O4 Pt1 Sn1 [C2/m, No. 12] | r²SCAN+rVV10 shifted to the HSE06 gap | photon energy hν at the 1 per micron onset of direct absorption: 4.08 eV | computed E_onset − Eg: 0.29 eV | photon energy hν at the 10 per micron onset of direct absorption: 4.21 eV | absorption coefficient at 589 nm from direct transitions: 0.00 per μm | ideal solar cell efficiency for a 0.5 μm thick absorber with direct absorption only: 0.0 %
NaAgFeCl4 [I212121] | r²SCAN+U shifted to the HSE06 gap | photon energy hν at the 1 per micron onset of direct absorption: 3.60 eV | computed E_onset − Eg: 0.08 eV | photon energy hν at the 10 per micron onset of direct absorption: 4.04 eV | absorption coefficient at 589 nm from direct transitions: 0.00 per μm | ideal solar cell efficiency for a 0.5 μm thick absorber with direct absorption only: 0.7 %
Ag1 Cl3 K1 Rb1 [P2₁/m, No. 11] | r²SCAN+rVV10 shifted to the HSE06 gap | photon energy hν at the 1 per micron onset of direct absorption: 4.15 eV | computed E_onset − Eg: 0.04 eV | photon energy hν at the 10 per micron onset of direct absorption: 6.43 eV | absorption coefficient at 589 nm from direct transitions: 0.00 per μm | ideal solar cell efficiency for a 0.5 μm thick absorber with direct absorption only: 0.0 %
Cs5AtCl4 [I4/m] | r²SCAN shifted to the HSE06 gap + spin-orbit coupling | photon energy hν at the 1 per micron onset of direct absorption: 4.32 eV | computed E_onset − Eg: 0.23 eV | photon energy hν at the 10 per micron onset of direct absorption: 5.29 eV | absorption coefficient at 589 nm from direct transitions: 0.00 per μm | ideal solar cell efficiency for a 0.5 μm thick absorber with direct absorption only: 0.0 %
Ag5 Cu3 H1 O16 P4 [C2/c, No. 15] | r²SCAN shifted to the HSE06 gap | photon energy hν at the 1 per micron onset of direct absorption: 3.07 eV | computed E_onset − Eg: 0.08 eV | photon energy hν at the 10 per micron onset of direct absorption: 3.30 eV | absorption coefficient at 589 nm from direct transitions: 0.00 per μm | ideal solar cell efficiency for a 0.5 μm thick absorber with direct absorption only: 3.8 %
hexagonal Y(OH)3 [P63/m] | r²SCAN shifted to the HSE06 gap | photon energy hν at the 1 per micron onset of direct absorption: 5.61 eV | computed E_onset − Eg: 0.06 eV | photon energy hν at the 10 per micron onset of direct absorption: 6.63 eV | absorption coefficient at 589 nm from direct transitions: 0.00 per μm | ideal solar cell efficiency for a 0.5 μm thick absorber with direct absorption only: 0.0 %
C₁₄H₁₁NO₂ [P1̄, No. 2] | r²SCAN+rVV10 shifted to the HSE06 gap | photon energy hν at the 1 per micron onset of direct absorption: 3.51 eV | computed E_onset − Eg: 0.08 eV | photon energy hν at the 10 per micron onset of direct absorption: 3.63 eV | absorption coefficient at 589 nm from direct transitions: 0.00 per μm | ideal solar cell efficiency for a 0.5 μm thick absorber with direct absorption only: 1.2 %
morinite (NaCa₂Al₂(PO₄)₂(OH)F₄·2H₂O) | r²SCAN shifted to the HSE06 gap | photon energy hν at the 1 per micron onset of direct absorption: 8.30 eV | computed E_onset − Eg: 0.70 eV | photon energy hν at the 10 per micron onset of direct absorption: 9.16 eV | absorption coefficient at 589 nm from direct transitions: 0.00 per μm | ideal solar cell efficiency for a 0.5 μm thick absorber with direct absorption only: 0.0 %
CsRbPb2F6 [Amm2] | r²SCAN shifted to the HSE06 gap | photon energy hν at the 1 per micron onset of direct absorption: 4.97 eV | computed E_onset − Eg: 0.36 eV | photon energy hν at the 10 per micron onset of direct absorption: 5.40 eV | absorption coefficient at 589 nm from direct transitions: 0.00 per μm | ideal solar cell efficiency for a 0.5 μm thick absorber with direct absorption only: 0.0 %
F5 Hf1 In1 [P2₁/c, No. 14] | r²SCAN shifted to the HSE06 gap | photon energy hν at the 1 per micron onset of direct absorption: 4.16 eV | computed E_onset − Eg: 0.06 eV | photon energy hν at the 10 per micron onset of direct absorption: 4.18 eV | absorption coefficient at 589 nm from direct transitions: 0.00 per μm | ideal solar cell efficiency for a 0.5 μm thick absorber with direct absorption only: 0.0 %
C₁₂H₁₁F₃N₆ [P1̄, No. 2] | r²SCAN+rVV10 shifted to the HSE06 gap | photon energy hν at the 1 per micron onset of direct absorption: 4.76 eV | computed E_onset − Eg: 0.01 eV | photon energy hν at the 10 per micron onset of direct absorption: 4.76 eV | absorption coefficient at 589 nm from direct transitions: 0.00 per μm | ideal solar cell efficiency for a 0.5 μm thick absorber with direct absorption only: 0.0 %
C₇H₇Cl₅Ru [P1̄, No. 2] | r²SCAN+rVV10 shifted to the HSE06 gap | photon energy hν at the 1 per micron onset of direct absorption: 3.74 eV | computed E_onset − Eg: 0.17 eV | photon energy hν at the 10 per micron onset of direct absorption: 3.80 eV | absorption coefficient at 589 nm from direct transitions: 0.00 per μm | ideal solar cell efficiency for a 0.5 μm thick absorber with direct absorption only: 0.6 %
Fr3 I1 O6 Rb2 [C2/m, No. 12] | r²SCAN shifted to the HSE06 gap | photon energy hν at the 1 per micron onset of direct absorption: 3.68 eV | computed E_onset − Eg: 0.77 eV | photon energy hν at the 10 per micron onset of direct absorption: 4.82 eV | absorption coefficient at 589 nm from direct transitions: 0.00 per μm | ideal solar cell efficiency for a 0.5 μm thick absorber with direct absorption only: 0.9 %
DyTaO4 [C2/c] | r²SCAN shifted to the HSE06 gap (remark: 4f levels left out) | photon energy hν at the 1 per micron onset of direct absorption: 6.02 eV | computed E_onset − Eg: 0.28 eV | photon energy hν at the 10 per micron onset of direct absorption: 6.27 eV | absorption coefficient at 589 nm from direct transitions: 0.00 per μm | ideal solar cell efficiency for a 0.5 μm thick absorber with direct absorption only: 0.0 %
Bi1 Cu1 Li1 O3 [P1̄, No. 2] | r²SCAN shifted to the HSE06 gap | photon energy hν at the 1 per micron onset of direct absorption: 3.47 eV | computed E_onset − Eg: 0.59 eV | photon energy hν at the 10 per micron onset of direct absorption: 3.53 eV | absorption coefficient at 589 nm from direct transitions: 0.00 per μm | ideal solar cell efficiency for a 0.5 μm thick absorber with direct absorption only: 1.1 %
Bi1 Cs3 Se6 Y2 [C2/m, No. 12] | r²SCAN+rVV10 shifted to the HSE06 gap | photon energy hν at the 1 per micron onset of direct absorption: 3.39 eV | computed E_onset − Eg: 0.40 eV | photon energy hν at the 10 per micron onset of direct absorption: 3.56 eV | absorption coefficient at 589 nm from direct transitions: 0.00 per μm | ideal solar cell efficiency for a 0.5 μm thick absorber with direct absorption only: 1.6 %
C₄H₆Cl₄N₂Te [P1̄, No. 2] | r²SCAN+rVV10 shifted to the HSE06 gap | photon energy hν at the 1 per micron onset of direct absorption: 4.38 eV | computed E_onset − Eg: 0.15 eV | photon energy hν at the 10 per micron onset of direct absorption: 4.47 eV | absorption coefficient at 589 nm from direct transitions: 0.00 per μm | ideal solar cell efficiency for a 0.5 μm thick absorber with direct absorption only: 0.0 %
Gd1 Ge3 H2 K3 O10 [Pnma, No. 62] | r²SCAN shifted to the HSE06 gap | photon energy hν at the 1 per micron onset of direct absorption: 5.80 eV | computed E_onset − Eg: 0.28 eV | photon energy hν at the 10 per micron onset of direct absorption: 6.73 eV | absorption coefficient at 589 nm from direct transitions: 0.00 per μm | ideal solar cell efficiency for a 0.5 μm thick absorber with direct absorption only: 0.0 %
C₈H₇BrO₃ [C2/c, No. 15] | r²SCAN+rVV10 shifted to the HSE06 gap | photon energy hν at the 1 per micron onset of direct absorption: 3.71 eV | computed E_onset − Eg: 0.02 eV | photon energy hν at the 10 per micron onset of direct absorption: 3.81 eV | absorption coefficient at 589 nm from direct transitions: 0.00 per μm | ideal solar cell efficiency for a 0.5 μm thick absorber with direct absorption only: 0.5 %
RbK2Gd(AsO4)2 [P-3m1] | r²SCAN shifted to the HSE06 gap | photon energy hν at the 1 per micron onset of direct absorption: 6.05 eV | computed E_onset − Eg: 0.30 eV | photon energy hν at the 10 per micron onset of direct absorption: 6.93 eV | absorption coefficient at 589 nm from direct transitions: 0.00 per μm | ideal solar cell efficiency for a 0.5 μm thick absorber with direct absorption only: 0.0 %
C₁₀H₁₁ClO₂ [P1̄, No. 2] | r²SCAN+rVV10 shifted to the HSE06 gap | photon energy hν at the 1 per micron onset of direct absorption: 4.06 eV | computed E_onset − Eg: 0.01 eV | photon energy hν at the 10 per micron onset of direct absorption: 4.10 eV | absorption coefficient at 589 nm from direct transitions: 0.00 per μm | ideal solar cell efficiency for a 0.5 μm thick absorber with direct absorption only: 0.0 %
VICl [C2/m] | r²SCAN+U+rVV10 shifted to the HSE06 gap | photon energy hν at the 1 per micron onset of direct absorption: 3.87 eV | computed E_onset − Eg: 0.14 eV | photon energy hν at the 10 per micron onset of direct absorption: 4.27 eV | absorption coefficient at 589 nm from direct transitions: 0.00 per μm | ideal solar cell efficiency for a 0.5 μm thick absorber with direct absorption only: 0.2 %
Hf1 Mn2 O6 Ti1 [R3, No. 146] | r²SCAN+U shifted to the HSE06 gap | photon energy hν at the 1 per micron onset of direct absorption: 3.67 eV | computed E_onset − Eg: 0.10 eV | photon energy hν at the 10 per micron onset of direct absorption: 3.73 eV | absorption coefficient at 589 nm from direct transitions: 0.00 per μm | ideal solar cell efficiency for a 0.5 μm thick absorber with direct absorption only: 0.6 %
F8 Pb3 Ra1 [I4/mmm, No. 139] | r²SCAN shifted to the HSE06 gap + spin-orbit coupling | photon energy hν at the 1 per micron onset of direct absorption: 5.56 eV | computed E_onset − Eg: 0.22 eV | photon energy hν at the 10 per micron onset of direct absorption: 5.75 eV | absorption coefficient at 589 nm from direct transitions: 0.00 per μm | ideal solar cell efficiency for a 0.5 μm thick absorber with direct absorption only: 0.0 %
Ca6 Cl1 I2 N3 [P3̄m1, No. 164] | r²SCAN shifted to the HSE06 gap | photon energy hν at the 1 per micron onset of direct absorption: 3.50 eV | computed E_onset − Eg: 0.15 eV | photon energy hν at the 10 per micron onset of direct absorption: 3.90 eV | absorption coefficient at 589 nm from direct transitions: 0.00 per μm | ideal solar cell efficiency for a 0.5 μm thick absorber with direct absorption only: 1.2 %
Ba2 O6 Pa1 Y1 [C2/m, No. 12] | r²SCAN shifted to the HSE06 gap | photon energy hν at the 1 per micron onset of direct absorption: 6.11 eV | computed E_onset − Eg: 0.66 eV | photon energy hν at the 10 per micron onset of direct absorption: 6.32 eV | absorption coefficient at 589 nm from direct transitions: 0.00 per μm | ideal solar cell efficiency for a 0.5 μm thick absorber with direct absorption only: 0.0 %
RbMoO(PO4)Cl [P4/nmm] | r²SCAN+U shifted to the HSE06 gap | photon energy hν at the 1 per micron onset of direct absorption: 2.94 eV | computed E_onset − Eg: 0.09 eV | photon energy hν at the 10 per micron onset of direct absorption: 4.57 eV | absorption coefficient at 589 nm from direct transitions: 0.00 per μm | ideal solar cell efficiency for a 0.5 μm thick absorber with direct absorption only: 2.9 %
C18H14AuCl2PS [P-1] | r²SCAN+rVV10 shifted to the HSE06 gap | photon energy hν at the 1 per micron onset of direct absorption: 3.60 eV | computed E_onset − Eg: 0.06 eV | photon energy hν at the 10 per micron onset of direct absorption: 3.97 eV | absorption coefficient at 589 nm from direct transitions: 0.00 per μm | ideal solar cell efficiency for a 0.5 μm thick absorber with direct absorption only: 0.7 %
Cs3Bi2Cl9 [P-3m1] | r²SCAN shifted to the HSE06 gap + spin-orbit coupling | photon energy hν at the 1 per micron onset of direct absorption: 2.89 eV | computed E_onset − Eg: 0.14 eV | photon energy hν at the 10 per micron onset of direct absorption: 3.11 eV | absorption coefficient at 589 nm from direct transitions: 0.00 per μm | ideal solar cell efficiency for a 0.5 μm thick absorber with direct absorption only: 5.6 %
Ra2VBr6 [P21/c] | r²SCAN+U+rVV10 shifted to the HSE06 gap | photon energy hν at the 1 per micron onset of direct absorption: 5.10 eV | computed E_onset − Eg: 0.95 eV | photon energy hν at the 10 per micron onset of direct absorption: 5.89 eV | absorption coefficient at 589 nm from direct transitions: 0.00 per μm | ideal solar cell efficiency for a 0.5 μm thick absorber with direct absorption only: 0.0 %
Fe2 O8 P2 Sr1 [P2₁/c, No. 14] | r²SCAN+U shifted to the HSE06 gap | photon energy hν at the 1 per micron onset of direct absorption: 4.41 eV | computed E_onset − Eg: 0.39 eV | photon energy hν at the 10 per micron onset of direct absorption: 6.11 eV | absorption coefficient at 589 nm from direct transitions: 0.00 per μm | ideal solar cell efficiency for a 0.5 μm thick absorber with direct absorption only: 0.0 %
C₂₁H₁₅NO₈ [P1, No. 1] | r²SCAN+rVV10 shifted to the HSE06 gap | photon energy hν at the 1 per micron onset of direct absorption: 3.71 eV | computed E_onset − Eg: 0.11 eV | photon energy hν at the 10 per micron onset of direct absorption: 3.74 eV | absorption coefficient at 589 nm from direct transitions: 0.00 per μm | ideal solar cell efficiency for a 0.5 μm thick absorber with direct absorption only: 0.5 %